Computed values

an isolated pair of neutral Y and Ta atoms, lowest electronic state found, relative to the separate atoms / scalar-relativistic r²SCAN (remark: not checked against measurements) / pair potential V(r) at r = 0.35 Å: 9612.1 eV / pair potential V(r) at r = 0.4 Å: 6592.0 eV / pair potential V(r) at r = 0.45 Å: 4642.4 eV / pair potential V(r) at r = 0.5 Å: 3294.9 eV / pair potential V(r) at r = 0.6 Å: 1721.0 eV / pair potential V(r) at r = 0.7 Å: 974.8 eV
single gas-phase pair of neutral C and Mg atoms, lowest state found, E(AB) − E(A) − E(B) / scalar-relativistic CCSD(T) (remark: not checked against measurements) / pair potential V(r) at r = 0.07 Å: 9409.5 eV / pair potential V(r) at r = 0.1 Å: 5602.9 eV / pair potential V(r) at r = 0.125 Å: 3933.2 eV / pair potential V(r) at r = 0.15 Å: 2896.3 eV / pair potential V(r) at r = 0.2 Å: 1750.4 eV / pair potential V(r) at r = 0.25 Å: 1166.7 eV
single gas-phase pair of neutral N and Ca atoms, lowest state found, E(AB) − E(A) − E(B) / scalar-relativistic ωB97M-V (remark: not checked against measurements; the basis may hold a barely bound electron too tightly) / pair potential V(r) at r = 0.5 Å: 383.7 eV
single gas-phase pair of neutral B and Mn atoms, lowest state found, E(AB) − E(A) − E(B) / scalar-relativistic ωB97M-V (remark: not checked against measurements) / pair potential V(r) at r = 0.35 Å: 750.7 eV / pair potential V(r) at r = 0.4 Å: 537.1 eV / pair potential V(r) at r = 0.45 Å: 395.9 eV / pair potential V(r) at r = 0.5 Å: 295.9 eV / pair potential V(r) at r = 0.6 Å: 164.9 eV / pair potential V(r) at r = 0.7 Å: 91.48 eV
an isolated pair of neutral C and Bi atoms, lowest electronic state found, relative to the separate atoms / scalar-relativistic MP2 (remark: not checked against measurements) / pair potential V(r) at r = 0.3 Å: 3238.1 eV / pair potential V(r) at r = 0.35 Å: 2197.0 eV / pair potential V(r) at r = 0.4 Å: 1546.6 eV / pair potential V(r) at r = 0.45 Å: 1122.4 eV / pair potential V(r) at r = 0.5 Å: 831.4 eV / pair potential V(r) at r = 0.6 Å: 472.2 eV
single gas-phase pair of neutral Ti and Co atoms, lowest state found, E(AB) − E(A) − E(B) / scalar-relativistic CCSD(T) (remark: not checked against measurements) / pair potential V(r) at r = 0.25 Å: 6709.4 eV / pair potential V(r) at r = 0.3 Å: 4292.9 eV / pair potential V(r) at r = 0.35 Å: 2888.9 eV / pair potential V(r) at r = 0.4 Å: 2039.0 eV / pair potential V(r) at r = 0.45 Å: 1487.2 eV / pair potential V(r) at r = 0.5 Å: 1067.0 eV
single gas-phase pair of neutral N and Y atoms, lowest state found, E(AB) − E(A) − E(B) / scalar-relativistic LDA (remark: not checked against measurements) / pair potential V(r) at r = 0.45 Å: 787.9 eV / pair potential V(r) at r = 0.5 Å: 585.1 eV / pair potential V(r) at r = 0.6 Å: 339.6 eV / pair potential V(r) at r = 0.7 Å: 199.8 eV / pair potential V(r) at r = 0.8 Å: 115.5 eV / pair potential V(r) at r = 0.9 Å: 65.15 eV
single gas-phase pair of neutral V and Ge atoms, lowest state found, E(AB) − E(A) − E(B) / scalar-relativistic MP2 (remark: not checked against measurements; less sure, as one determinant describes the pair poorly) / pair potential V(r) at r = 1.2 Å: 39.50 eV / pair potential V(r) at r = 1.3 Å: 24.48 eV / pair potential V(r) at r = 2.2 Å: -0.696 eV
an isolated pair of neutral B and S atoms, lowest electronic state found, relative to the separate atoms / scalar-relativistic PBE0 (remark: not checked against measurements) / pair potential V(r) at r = 0.7 Å: 91.19 eV / pair potential V(r) at r = 0.8 Å: 58.51 eV / pair potential V(r) at r = 0.9 Å: 35.29 eV / pair potential V(r) at r = 1 Å: 19.04 eV / pair potential V(r) at r = 1.1 Å: 8.292 eV / pair potential V(r) at r = 1.2 Å: 1.554 eV
single gas-phase pair of neutral Kr and Hg atoms, lowest state found, E(AB) − E(A) − E(B) / scalar-relativistic Hartree-Fock (remark: not checked against measurements) / pair potential V(r) at r = 0.35 Å: 9843.1 eV / pair potential V(r) at r = 0.4 Å: 6800.9 eV / pair potential V(r) at r = 0.45 Å: 4797.2 eV / pair potential V(r) at r = 0.5 Å: 3411.7 eV / pair potential V(r) at r = 0.6 Å: 1834.9 eV / pair potential V(r) at r = 0.7 Å: 1072.5 eV
single gas-phase pair of neutral Mg and Cd atoms, lowest state found, E(AB) − E(A) − E(B) / scalar-relativistic Hartree-Fock (remark: not checked against measurements) / pair potential V(r) at r = 1.8 Å: 6.304 eV / pair potential V(r) at r = 2 Å: 3.859 eV / pair potential V(r) at r = 2.2 Å: 2.333 eV / pair potential V(r) at r = 2.4 Å: 1.399 eV / pair potential V(r) at r = 2.6 Å: 0.861 eV / pair potential V(r) at r = 2.8 Å: 0.554 eV
single gas-phase pair of neutral Ga and Pb atoms, lowest state found, E(AB) − E(A) − E(B) / scalar-relativistic Hartree-Fock (remark: not checked against measurements; lacks spin-orbit coupling, which matters here) / pair potential V(r) at r = 1.1 Å: 137.2 eV / pair potential V(r) at r = 1.2 Å: 87.37 eV / pair potential V(r) at r = 1.3 Å: 56.52 eV / pair potential V(r) at r = 1.4 Å: 37.04 eV / pair potential V(r) at r = 1.5 Å: 24.53 eV / pair potential V(r) at r = 1.6 Å: 16.34 eV
single gas-phase pair of neutral Sr and Cs atoms, lowest state found, E(AB) − E(A) − E(B) / scalar-relativistic CCSD(T) (remark: not checked against measurements) / pair potential V(r) at r = 1.6 Å: 39.33 eV / pair potential V(r) at r = 1.8 Å: 21.76 eV / pair potential V(r) at r = 2 Å: 12.59 eV / pair potential V(r) at r = 2.2 Å: 7.424 eV / pair potential V(r) at r = 2.4 Å: 4.648 eV / pair potential V(r) at r = 2.6 Å: 3.066 eV
single gas-phase pair of neutral Co and Sr atoms, lowest state found, E(AB) − E(A) − E(B) / scalar-relativistic Hartree-Fock (remark: not checked against measurements) / pair potential V(r) at r = 0.6 Å: 935.0 eV / pair potential V(r) at r = 0.7 Å: 540.8 eV / pair potential V(r) at r = 0.8 Å: 304.2 eV / pair potential V(r) at r = 0.9 Å: 178.0 eV / pair potential V(r) at r = 1 Å: 108.9 eV / pair potential V(r) at r = 1.1 Å: 69.29 eV
single gas-phase pair of neutral N and Ge atoms, lowest state found, E(AB) − E(A) − E(B) / scalar-relativistic PBE0 (remark: not checked against measurements) / pair potential V(r) at r = 0.9 Å: 54.24 eV / pair potential V(r) at r = 1 Å: 30.96 eV / pair potential V(r) at r = 1.1 Å: 16.18 eV / pair potential V(r) at r = 1.2 Å: 7.062 eV / pair potential V(r) at r = 1.3 Å: 1.656 eV / pair potential V(r) at r = 1.4 Å: -1.365 eV
an isolated pair of neutral V and In atoms, lowest electronic state found, relative to the separate atoms / scalar-relativistic PBE0 (remark: not checked against measurements) / pair potential V(r) at r = 1.2 Å: 67.73 eV / pair potential V(r) at r = 1.3 Å: 45.19 eV / pair potential V(r) at r = 1.4 Å: 30.20 eV / pair potential V(r) at r = 1.5 Å: 20.28 eV / pair potential V(r) at r = 1.6 Å: 13.62 eV / pair potential V(r) at r = 1.8 Å: 5.549 eV
single gas-phase pair of neutral Ca and Y atoms, lowest state found, E(AB) − E(A) − E(B) / scalar-relativistic Hartree-Fock (remark: not checked against measurements) / pair potential V(r) at r = 0.25 Å: 8398.9 eV / pair potential V(r) at r = 0.3 Å: 5530.4 eV / pair potential V(r) at r = 0.35 Å: 3864.2 eV / pair potential V(r) at r = 0.4 Å: 2684.3 eV / pair potential V(r) at r = 0.45 Å: 1905.9 eV / pair potential V(r) at r = 0.5 Å: 1399.6 eV
single gas-phase pair of neutral I and Tl atoms, lowest state found, E(AB) − E(A) − E(B) / scalar-relativistic LDA (remark: not checked against measurements) / pair potential V(r) at r = 0.9 Å: 578.9 eV / pair potential V(r) at r = 1 Å: 366.3 eV / pair potential V(r) at r = 1.1 Å: 233.7 eV
single gas-phase pair of neutral V and Tc atoms, lowest state found, E(AB) − E(A) − E(B) / scalar-relativistic PBE0 (remark: not checked against measurements) / pair potential V(r) at r = 1.2 Å: 28.00 eV / pair potential V(r) at r = 1.3 Å: 13.41 eV / pair potential V(r) at r = 1.4 Å: 5.001 eV / pair potential V(r) at r = 1.5 Å: 0.468 eV / pair potential V(r) at r = 1.6 Å: -1.694 eV
an isolated pair of neutral Pd and Sn atoms, lowest electronic state found, relative to the separate atoms / scalar-relativistic MP2 (remark: not checked against measurements) / pair potential V(r) at r = 2.2 Å: -2.682 eV
single gas-phase pair of neutral N and Ne atoms, lowest state found, E(AB) − E(A) − E(B) / scalar-relativistic MP2 (remark: not checked against measurements) / pair potential V(r) at r = 0.7 Å: 61.87 eV / pair potential V(r) at r = 0.8 Å: 36.53 eV / pair potential V(r) at r = 0.9 Å: 22.76 eV / pair potential V(r) at r = 1 Å: 15.09 eV / pair potential V(r) at r = 1.1 Å: 10.66 eV / pair potential V(r) at r = 1.2 Å: 7.993 eV
an isolated pair of neutral W and Ir atoms, lowest electronic state found, relative to the separate atoms / scalar-relativistic Hartree-Fock (remark: not checked against measurements) / pair potential V(r) at r = 0.45 Å: 7512.1 eV / pair potential V(r) at r = 0.5 Å: 5284.4 eV / pair potential V(r) at r = 0.6 Å: 2662.6 eV / pair potential V(r) at r = 0.7 Å: 1450.2 eV / pair potential V(r) at r = 0.8 Å: 825.8 eV / pair potential V(r) at r = 0.9 Å: 483.3 eV
single gas-phase pair of neutral B and Ge atoms, lowest state found, E(AB) − E(A) − E(B) / scalar-relativistic PBE0 (remark: not checked against measurements) / pair potential V(r) at r = 1.4 Å: 2.485 eV / pair potential V(r) at r = 1.5 Å: 0.285 eV / pair potential V(r) at r = 1.6 Å: -1.349 eV
an isolated pair of neutral Ar and Hf atoms, lowest electronic state found, relative to the separate atoms / scalar-relativistic CCSD(T) (remark: not checked against measurements; lacks spin-orbit coupling, which matters here) / pair potential V(r) at r = 1 Å: 141.3 eV / pair potential V(r) at r = 1.1 Å: 94.67 eV / pair potential V(r) at r = 1.2 Å: 63.60 eV / pair potential V(r) at r = 1.3 Å: 43.64 eV / pair potential V(r) at r = 1.4 Å: 30.27 eV / pair potential V(r) at r = 1.5 Å: 21.10 eV